Computed values

The (110) face of Sb<sub>2</sub>AsS<sub>2</sub> [C2/m, #12] (11.0 Å thick layer) was studied in revPBE+D3(BJ), where its E<sub>vac</sub> − E<sub>CBM</sub> equals 4.8 eV.

The (10-10) face of Mg<sub>4</sub>PBr<sub>5</sub> [P-62m, #189] (6.8 Å thick layer) was studied in PBE, where its E<sub>vac</sub> − E<sub>CBM</sub> equals 3.3 eV.

Mg<sub>2</sub>Zn<sub>2</sub>Si<sub>4</sub>P<sub>3</sub>N<sub>5</sub> [P1, #1] was studied in SevenNet-l3i5 (machine-learned potential), where its E<sub>f</sub> equals -0.7 eV per atom.

In<sub>4</sub>Ga<sub>4</sub>P<sub>2</sub>Sb<sub>3</sub>As<sub>3</sub> [C2, #5] was studied in PET-OMat-S (machine-learned potential), where its E<sub>f</sub> equals -0.2 eV per atom.

The point defect Al<sub>Pt</sub><sup>0</sup> in Mo<sub>6</sub>PtAl [Pm-3, #200] (32-atom cell, μ<sub>i</sub> = μ<sub>i</sub>(pure element)) was studied in AM05 (remark: doubtful: it includes the strain energy of another functional's geometry), where its formation energy E<sub>f</sub> equals 0.1 eV.

The (10-10) surface of MgZn5O6 [P31m] (4.9 Å film) was studied in PBE+D3 (remark: doubtful: it includes the strain energy of another functional's geometry), where its specific surface energy equals 1.3 J m⁻².

Within SevenNet-0 (machine-learned potential), the point defect O<sub>i</sub><sup>0</sup> in GaAl<sub>3</sub>As<sub>4</sub> [Pm, #6] (32-atom cell, μ<sub>i</sub> = μ<sub>i</sub>(pure element)) is found to have a formation energy E<sub>f</sub> of -1.2 eV.

Within HSE06, a (010)-oriented film of YScInN<sub>3</sub> (thickness ≈ 7 Å, indices referred to the ordered cell) is found to have an E<sub>vac</sub> − E<sub>CBM</sub> of 2.2 eV.

The (11-20) face of SrAgAs [P6<sub>3</sub>/mmc, #194] (8.9 Å thick layer) was studied in LDA, where its VBM depth below vacuum equals 3.9 eV.

Within rev-vdW-DF2, MoSeTe [P-6m2, #187] is found to have a theoretical maximum bandgap in the neighbourhood of the Fermi energy of 0.567 eV and a theoretical energy of the lowest unoccupied state relative to the highest occupied state of 0.567 eV.

Within r2SCAN, In3AlGa4As8 [Pm] (remark: doubtful: it includes the strain energy of another functional's geometry) is found to have an E<sub>f</sub> of -0.4 eV per atom.

TiGeSi<sub>2</sub>O<sub>8</sub> [C2, #5] was studied in r2SCAN, where its mean high-frequency relative permittivity equals 2.567 and its polarization-averaged long-wavelength refractive index equals 1.602.

The point defect S<sub>i</sub><sup>0</sup> in HfZr<sub>2</sub>SnS<sub>8</sub> [C2/m, #12] (24-atom cell, μ<sub>i</sub> = μ<sub>i</sub>(pure element)) was studied in MS2 (remark: doubtful: it includes the strain energy of another functional's geometry), where its formation energy E<sub>f</sub> equals 0.4 eV.

A free-standing 2D crystal of In<sub>3</sub>GaTe<sub>4</sub> [Pm, #6] (2 layers thick) was studied in PBE+D3(BJ), where its CBM effective mass equals 0.14 m_0.

The point defect V<sub>Zn</sub><sup>0</sup> (next to 3 Al, 6 Pt and 4 Zn) in Pt<sub>3</sub>Zn<sub>3</sub>Al<sub>2</sub> [Pm, #6] (32-atom cell, μ<sub>i</sub> = μ<sub>i</sub>(pure element)) was studied in AM05 (remark: doubtful: it includes the strain energy of another functional's geometry), where its formation energy E<sub>f</sub> equals 1.5 eV.

Within MACE-MPA-0 (machine-learned potential), the (001) face of rutile-type SiO<sub>2</sub> (8.0 Å thick layer) is found to have a specific surface energy of 2.6 J m⁻². In experiments on SiO2 (phase not stated), the mean surface energy is 0.287 J/m².

A neutral Cu vacancy (12-fold site) in Cu2Sb [P4/nmm] (24-atom cell) was studied in AM05, where its DOS within ~0.4 eV of E<sub>F</sub> equals 0.332 states/eV per atom.

The point defect I<sub>S</sub> (site 2 of 2) in Cd<sub>5</sub>S<sub>2</sub>SeTe<sub>2</sub> [Cm, #8] (1/6 substitution) was studied in r2SCAN+D3(BJ)-ATM (remark: doubtful: it includes the strain energy of another functional's geometry), where its substitutional energy equals 1.0 eV.

Within LDA, the (11-20) surface of Al2PAs [P3m1] (5.9 Å film) is found to have a specific surface energy of 1.0 J m⁻².

Within LDA, the (010) surface of TaW [Cmme] (11.5 Å film) is found to have a DOS within ~0.2 eV of E<sub>F</sub> of 0.809 states/eV per atom.

The point defect V<sub>C</sub><sup>0</sup> in wurtzite SiC (supercell size: 36 atoms) was studied in LDA, where its largest local magnetic moment (spin contribution) equals 0.017 μB.

Within r2SCAN, the (0001) face of LiZn<sub>3</sub> [P6<sub>3</sub>/mmc, #194] (4.4 Å thick layer) (remark: doubtful: it includes the strain energy of another functional's geometry) is found to have a specific surface energy of 0.9 J m⁻².

Within PBEsol, Sn<sub>3</sub>HgSeTe<sub>3</sub> [Amm2, #38] is found to have an atomic volume of 30 Å3/atom.

Al<sub>6</sub>GaBP<sub>8</sub> [F-43m, #216] was studied in GFN1-xTB (tight binding), where its atomic volume equals 20 Å3/atom.